| Compound | Case | Functional | Minimum H(molecule)–Zr(surface) distance [Å] | sum of the Bader net atomic charges over the adsorbed molecule [e] |
|---|---|---|---|---|
| hydroxylated monoclinic ZrO2(-111), with 4.5 bridging OH per nm², carrying the product of Ru(dmbd)(CO)3 → Ru(dmbd)(CO)2* + CO | H2 adsorbed, A = 1.33 nm² per cell | r2SCAN+rVV10 | 2.59 | 0.00 |